Computed values

- amorphous oxide with a metal composition of In:Ga:Zn = 2:1:1, O atom (neighbours Zn at 2.00 Å (which has 3 O), In at 2.06 Å (5 O), In at 2.11 Å (5 O); 2.92 Å from the defect) at an O vacancy (charge 0; the missing O was bonded to 3 In and 1 Zn; nearest metals Zn at 1.8 Å, In at 1.9 Å, In at 2.1 Å, In at 2.2 Å and In at 3.6 Å), 1 eV broadening, energies calibrated against the measured ZnO peak: r2SCAN with a full core hole (remark: not checked against measurements; a learned potential made the glass; includes a lasting rearrangement of the glass) peak cross-section of the O K-edge absorption (1st of 5 peaks) 0.73 Mb, peak cross-section of the O K-edge absorption (2nd of 5 peaks) 0.68 Mb, peak cross-section of the O K-edge absorption (3rd of 5 peaks) 0.73 Mb, peak cross-section of the O K-edge absorption (4th of 5 peaks) 0.43 Mb, peak cross-section of the O K-edge absorption (5th of 5 peaks) 0.48 Mb
- amorphous form of InGaZnO4, O atom (neighbours Ga at 1.89 Å (which has 4 O), Zn at 2.00 Å (4 O), Zn at 2.12 Å (4 O), Zn at 2.13 Å (4 O); 2.41 Å from the defect) at an O vacancy (charge 0; the missing O was bonded to 1 In and 3 Zn; nearest metals In at 1.5 Å, Zn at 2.0 Å, Zn at 2.1 Å, Zn at 2.2 Å and Ga at 3.9 Å), 1 eV broadening, energies calibrated against the measured ZnO peak: r2SCAN with half a core hole (remark: not checked against measurements; a learned potential made the glass) peak cross-section of the O K-edge absorption (1st of 3 peaks) 1.45 Mb, peak cross-section of the O K-edge absorption (2nd of 3 peaks) 0.85 Mb, peak cross-section of the O K-edge absorption (3rd of 3 peaks) 0.51 Mb
- amorphous ternary oxide containing indium and gallium in a mole ratio of 3 to 1, O atom (of a hydroxyl; neighbours In at 2.19 Å (which has 6 O), In at 2.29 Å (6 O), In at 2.33 Å (6 O); H at 0.992 Å; 0.99 Å from the defect) at interstitial H (charge +1; as a hydroxyl; nearest metals In at 2.7 Å, In at 2.8 Å, In at 2.8 Å, In at 3.0 Å and In at 3.0 Å), 1 eV broadening, energies calibrated against the measured ZnO peak: r2SCAN with half a core hole (remark: not checked against measurements; a learned potential made the glass; includes a lasting rearrangement of the glass) peak cross-section of the O K-edge absorption (1st of 2 peaks) 0.65 Mb, peak cross-section of the O K-edge absorption (2nd of 2 peaks) 1.68 Mb
- amorphous oxide with a metal composition of In:Ga:Zn = 5:1:3, O atom (neighbours Ga at 1.84 Å (which has 4 O), Zn at 2.00 Å (4 O), In at 2.20 Å (6 O), In at 2.44 Å (6 O)), non-defective cell, melt-quench realization 2, spectrum broadened by 1 eV, photon energies calibrated using the experimental ZnO peak: r2SCAN with a full core hole (remark: not checked against measurements; a learned potential made the glass) peak cross-section of the O K-edge absorption (1st of 3 peaks) 1.17 Mb, peak cross-section of the O K-edge absorption (2nd of 3 peaks) 0.93 Mb, peak cross-section of the O K-edge absorption (3rd of 3 peaks) 0.33 Mb
- amorphous In2O3, O atom (neighbours In at 2.10 Å (which has 6 O), In at 2.12 Å (6 O), In at 2.17 Å (6 O), In at 2.21 Å (5 O)), defect-free, quenched sample 1, 1 eV broadening, energy scale calibrated to ZnO's measured peak: r2SCAN with half a core hole (remark: not checked against measurements; a learned potential made the glass) peak cross-section of the O K-edge absorption (1st of 2 peaks) 1.16 Mb, peak cross-section of the O K-edge absorption (2nd of 2 peaks) 0.92 Mb
- amorphous In-Ga-Zn oxide (In:Ga:Zn = 4:1:1), O atom (neighbours Ga at 1.82 Å (which has 4 O), In at 2.06 Å (4 O), In at 2.08 Å (6 O)), defect-free, quenched sample 2, 1 eV broadening, energy scale calibrated to ZnO's measured peak: LAK with a full core hole on r2SCAN geometries (remark: not checked against measurements; a learned potential made the glass) peak cross-section of the O K-edge absorption (1st of 3 peaks) 0.93 Mb, peak cross-section of the O K-edge absorption (2nd of 3 peaks) 1.00 Mb, peak cross-section of the O K-edge absorption (3rd of 3 peaks) 0.43 Mb
- amorphous oxide with a metal composition of In:Ga:Zn = 5:1:6, O atom (of a hydroxyl; neighbours Zn at 2.06 Å (which has 4 O), Zn at 2.11 Å (4 O), In at 2.25 Å (6 O); H at 1.001 Å; 1.0 Å from the defect) at interstitial H (charge +1; as a hydroxyl; nearest metals Zn at 2.4 Å, Zn at 2.5 Å, In at 2.5 Å, Zn at 2.5 Å and Ga at 2.6 Å), 1 eV broadening, energies calibrated against the measured ZnO peak: r2SCAN with half a core hole (remark: not checked against measurements; a learned potential made the glass) peak cross-section of the O K-edge absorption (1st of 2 peaks) 0.83 Mb, peak cross-section of the O K-edge absorption (2nd of 2 peaks) 1.39 Mb
- amorphous In-Ga-Zn oxide (In:Ga:Zn = 2:1:2), mean spectrum of 32 random O atoms, defect-free, 1 eV broadening, energy scale calibrated to ZnO's measured peak: LAK with a full core hole on r2SCAN geometries (remark: not checked against measurements; a learned potential made the glass) peak cross-section of the O K-edge absorption (the only peak) 0.93 Mb